DFT results

- LiC5O4NH8 (P1): DD-r2SCANH calculated energy gap 9.40 eV
- Sn3Ti16CuO40 (P1): HSE calculated energy gap 0.00 eV